Computed values

orthorhombic yttrium indium sulfide (YInS<sub>3</sub>) (Pnma, No. 62)
functional: r2SCAN
formation energy: -1.56 eV per atom

tetragonal intermetallic ZrPd<sub>2</sub>Zn<sub>3</sub> (P4mm, No. 99)
functional: mBEEF
remark: doubtful: it includes the strain energy of another functional's geometry
formation energy: -0.46 eV per atom

InGa3TlSb5 (R3m)
functional: r2SCAN
formation energy: -0.14 eV per atom

tetragonal intermetallic Ta<sub>3</sub>TiRh<sub>2</sub> (P4mm, No. 99)
functional: LDA
formation energy: -0.34 eV per atom

rhombohedral BaSrS<sub>2</sub>O<sub>8</sub> (R-3, No. 148)
functional: HSE06
formation energy: -2.31 eV per atom

monoclinic SnSSe (P2<sub>1</sub>/m, No. 11)
functional: rVV10
formation energy: -0.39 eV per atom

tetragonal intermetallic ZrVGa (I4/mmm, No. 139)
functional: PET-OMat-S (machine-learned potential)
formation energy: -0.37 eV per atom

hexagonal intermetallic BaAg<sub>2</sub> (P6/mmm, No. 191)
functional: r2SCAN
formation energy: -0.29 eV per atom

trigonal sodium tin fluoride (Na<sub>2</sub>SnF<sub>6</sub>) (P-31m, No. 162)
functional: rMS-RPBEl
formation energy: -2.55 eV per atom

cubic intermetallic HfPdNiGa (F-43m, No. 216)
functional: HSE06
remark: doubtful: it includes the strain energy of another functional's geometry
formation energy: -0.71 eV per atom

rhombohedral barium rhodium arsenide (BaRhAs<sub>2</sub>) (R-3m, No. 166)
functional: PBEsol
formation energy: -0.80 eV per atom

hexagonal TaZrCGe (P-6m2, No. 187)
functional: TM
formation energy: -0.78 eV per atom

HfNi2B2 (I4/mmm)
functional: HSE06
remark: doubtful: it includes the strain energy of another functional's geometry
formation energy: -0.62 eV per atom

SrTiF6 (R-3)
functional: mBEEF
formation energy: -3.90 eV per atom

Ti3S (R-3c)
functional: MACE-MPA-0 (machine-learned potential)
formation energy: -0.59 eV per atom

LaZrTaO6 (P42nm)
functional: r2SCAN
formation energy: -3.46 eV per atom

hexagonal potassium titanium hydride (K<sub>2</sub>TiH<sub>6</sub>) (P-62m, No. 189)
functional: WC
formation energy: -0.38 eV per atom

hexagonal Ca<sub>3</sub>NBi (P6<sub>3</sub>/mmc, No. 194)
functional: LDA
formation energy: -1.38 eV per atom

monoclinic barium zinc cadmium oxide (Ba<sub>2</sub>Zn<sub>3</sub>CdO<sub>6</sub>) (C2, No. 5)
functional: r2SCAN+D3(BJ)
remark: doubtful: it includes the strain energy of another functional's geometry
formation energy: -2.01 eV per atom

orthorhombic Ti<sub>3</sub>Ta<sub>2</sub>NbW<sub>3</sub>Al<sub>3</sub> (Cmm2, No. 35)
functional: PBEsol
formation energy: -0.23 eV per atom

rhombohedral NaLi<sub>4</sub>NBr<sub>2</sub> (R-3m, No. 166)
functional: PBEsol
formation energy: -1.04 eV per atom

cubic NiSiP (F-43m, No. 216)
functional: RPA@r2SCAN
formation energy: -0.04 eV per atom

triclinic Zn<sub>4</sub>Si<sub>3</sub>GeN<sub>8</sub> (P1, No. 1)
functional: r2SCAN
formation energy: -0.80 eV per atom

orthorhombic GeSi<sub>3</sub>C<sub>3</sub>Sn (Amm2, No. 38)
functional: PBEsol
formation energy: 0.25 eV per atom

orthorhombic intermetallic RhPtNi<sub>2</sub>Cu<sub>4</sub> (Fmm2, No. 42)
functional: r2SCAN-L
remark: doubtful: it includes the strain energy of another functional's geometry
formation energy: 0.00 eV per atom

monoclinic intermetallic FeRu<sub>3</sub>Pt<sub>8</sub> (C2/m, No. 12)
functional: AM05
remark: not the ground state; doubtful: it includes the strain energy of another functional's geometry
formation energy: -0.04 eV per atom

Cd2Cu2SiGe (P-6m2)
functional: vdW-DF-cx
formation energy: 0.22 eV per atom

tetragonal magnesium mercury nitride (Mg<sub>2</sub>HgN<sub>2</sub>) (I4/mmm, No. 139)
functional: RPA@r2SCAN
formation energy: -0.33 eV per atom

orthorhombic Au<sub>3</sub>TaSe<sub>2</sub>Te<sub>2</sub> (Cmm2, No. 35)
functional: PBEsol
formation energy: -0.24 eV per atom

trigonal TiNb<sub>2</sub>CN<sub>2</sub> (P-3m1, No. 164)
functional: HSE06
formation energy: -1.20 eV per atom

TiPd2O6 (P-31m)
functional: MACE-MPA-0 (machine-learned potential)
formation energy: -1.30 eV per atom

cubic intermetallic TiPdZnAl (F-43m, No. 216)
functional: AM05
formation energy: -0.52 eV per atom